First-principles data

DFT (PBE) gives Ga2AlP3 (#21) ((010)-plane biaxial strain: -1.5%) a longest center-to-vertex distance in the Al coordination polyhedron of 2.367 Å and a strain perpendicular to the (010) plane of 1.333 %.

r2SCAN meta-GGA gives YScAlN3 (#8) (under uniaxial strain of +1% in the [010] direction) a longest center-to-vertex distance in the Al coordination polyhedron of 2.205 Å and a mean ε_trans of -0.285 %.

DFT (PBEsol) predicts that InAl3O6 (#8) ((100)-plane biaxial strain: -0.75%) has a longest center-to-vertex distance in the Al coordination polyhedron of 2.045 Å and a strain perpendicular to the (100) plane of 0.918 %.

DFT (PBE) gives Al4Sb3As (#38) ((001)-plane biaxial strain: +0.8%) a longest center-to-vertex distance in the Al coordination polyhedron of 2.716 Å and a strain perpendicular to the (001) plane of -0.754 %.

DFT (PBEsol) predicts that TiTaNi2Al4 (Pmm2) has a longest center-to-vertex distance in the Al coordination polyhedron of 3.161 Å.

DFT (PBE) gives CsLaAl2Ge2 (#25) ((001)-plane biaxial strain: +2.4%) a longest center-to-vertex distance in the Al coordination polyhedron of 2.720 Å and a strain perpendicular to the (001) plane of -1.457 %.

DFT (PBE) predicts that InAlAsSb (Pmm2) (-1% biaxial strain in the (001) plane) has a longest center-to-vertex distance in the Al coordination polyhedron of 2.665 Å and a strain perpendicular to the (001) plane of 1.001 %.

DFT (PBEsol) predicts that CuAl2O2S2 (#74) (under uniaxial strain of +0.5% in the [010] direction) has a longest center-to-vertex distance in the Al coordination polyhedron of 1.953 Å and a mean ε_trans of -0.083 %.

DFT (PBEsol) predicts that PtNiCu2Al4 (#47) ((001)-plane biaxial strain: -1%) has a longest center-to-vertex distance in the Al coordination polyhedron of 3.134 Å and a strain perpendicular to the (001) plane of 1.545 %.

DFT (PBE) predicts that Al4P3As (#38) ((001)-plane biaxial strain: -1%) has a longest center-to-vertex distance in the Al coordination polyhedron of 2.445 Å and a strain perpendicular to the (001) plane of 0.959 %.

r2SCAN meta-GGA predicts that GaAlP2 (#8) (under uniaxial strain of +1.2% in the [010] direction) has a longest center-to-vertex distance in the Al coordination polyhedron of 2.376 Å and a mean ε_trans of -0.280 %.

rev-vdW-DF2 gives CuAlSe2 (#38) ((001)-plane biaxial strain: -1%) a longest center-to-vertex distance in the Al coordination polyhedron of 2.600 Å and a strain perpendicular to the (001) plane of 0.409 %.

DFT (PBE) gives ScGaAl2N4 (Cm) (at 2.5 GPa) a longest center-to-vertex distance in the Al coordination polyhedron of 1.969 Å and a volumetric strain of -1.434 %.

rev-vdW-DF2 gives AlB2N3 (Cmcm) (at 8 GPa) a longest center-to-vertex distance in the Al coordination polyhedron of 1.812 Å and a volumetric strain of -12.91 %.

DFT (PBE) gives RhCu2Al6 (#12) (under uniaxial strain of +2% in the [100] direction) a longest center-to-vertex distance in the Al coordination polyhedron of 3.068 Å and a mean ε_trans of -0.567 %.

DFT (PBEsol) predicts that Ga3Al5N8 (#8) ((001)-plane biaxial strain: -1%) has a longest center-to-vertex distance in the Al coordination polyhedron of 1.902 Å and a strain perpendicular to the (001) plane of 0.684 %.